First-principles data

crystal  space group  system  method  result
BeCdO2  I-42d  -  DFT-r2SCAN  lowest optical phonon at the zone centre (negative if imaginary) 123.8 cm⁻¹; mean electronic relative permittivity 4.247; long-wavelength refractive index (mean over directions) 2.061; birefringence (extraordinary less ordinary index) -0.020
BS  P-3m1  -  rev-vdW-DF2  lowest optical phonon at the zone centre (negative if imaginary) 202.0 cm⁻¹; mean lattice thermal conductivity at 300 K 136.9 W/(m K); lattice thermal conductivity across the c axis at 300 K 202.0 W/(m K); mean lattice thermal conductivity at 300 K with a single isotope of each element 150.7 W/(m K)
HfMo2O8  P-3m1  -  vdW-DF2  lowest optical phonon at the zone centre (negative if imaginary) 44.98 cm⁻¹
In3GaS3Se3  R3  -3% biaxial strain in the (0001) plane  SOGGA  lowest optical phonon at the zone centre (negative if imaginary) 43.06 cm⁻¹